{"compound": "Cu3Ti(PO4)4", "space_group": "#6", "method": "r2SCAN shifted to the HSE06 gap", "calculated absorption onset relative to the band gap [eV]": 0.12, "direct absorption edge (α = 10 μm⁻¹) [eV]": 1.69, "α at 589 nm (direct transitions only) [per μm]": 9.9, "η_max of an ideal 0.5 μm thick solar cell (direct transitions only) [%]": 27.3}
{"compound": "Li5BrO6", "space_group": "#12", "method": "r2SCAN shifted to the HSE06 gap", "direct absorption edge (α = 1 μm⁻¹) [eV]": 3.89, "calculated absorption onset relative to the band gap [eV]": 0.49, "direct absorption edge (α = 10 μm⁻¹) [eV]": 4.16, "α at 589 nm (direct transitions only) [per μm]": 0.00, "η_max of an ideal 0.5 μm thick solar cell (direct transitions only) [%]": 0.2}
{"compound": "VFePd4 intermetallic", "space_group": "#123", "method": "r2SCAN", "resistivity–mean free path product along the worst axis [×10⁻¹⁶ Ω m²]": 59.2}
{"compound": "barium palladium zinc silicide (BaPdZnSi2)", "space_group": "#119", "method": "r2SCAN", "λ at the reflectance dip [nm]": 530, "reflectance at the dip minimum [%]": 40}
{"compound": "sodium lithium neptunium bromide (NaLiNpBr6)", "space_group": "#163", "method": "HSE06", "calculated bandgap energy [eV]": 3.04}
{"compound": "La2Ni2Ga intermetallic", "space_group": "#65", "method": "r2SCAN", "average QTAIM charge of La [e]": 1.28, "average QTAIM charge of Ni [e]": -0.83, "average QTAIM charge of Ga [e]": -0.89}
{"compound": "rubidium potassium lead fluoride (RbK2PbF8)", "space_group": "#10", "method": "HSE06", "calculated min. direct gap [eV]": 4.31, "calculated electronic band gap Eg with SOC included [eV]": 4.30}
{"compound": "lanthanum manganese arsenide (LaMn2As2)", "space_group": "#139", "method": "r2SCAN", "ΔHf [eV per atom]": -0.94}
{"compound": "VPd15Sn4 intermetallic", "space_group": "#123", "method": "r2SCAN", "elastic tensor component C11 [GPa]": 236, "elastic tensor component C12 [GPa]": 136, "elastic tensor component C13 [GPa]": 136, "elastic tensor component C33 [GPa]": 234, "elastic tensor component C44 [GPa]": 78.1, "elastic tensor component C66 [GPa]": 79.6}
{"compound": "C4H8BF4LiO", "space_group": "#14", "method": "r2SCAN+rVV10", "hole DOS effective mass [m0]": 13, "hole effective density of states (Nv) at 300 K [per cm³]": 1.2e+21, "VB1–VB2 splitting [eV]": 0.00}
{"compound": "ordered Sc2Mg0.5Zn0.5Al", "space_group": "#166", "method": "r2SCAN", "interband imaginary permittivity ε″ at 3 eV": 11, "interband imaginary permittivity ε″ at 5 eV": 7.4}
{"compound": "C14H10N6", "space_group": "#2", "method": "r2SCAN+rVV10", "VB1–VB2 splitting [eV]": 0.14}